crystal	space group	system	method	remark	only stable charge state [e]
Al<sub>2</sub>SbAs	P-4m2	B atom occupying an Al lattice site, alloy with ordered site occupancies	HSE06	-	0.00
rock-salt PbSe	Fm-3m	S on Se's site	DD-RSH-CAM	this method missed its lab check	0.00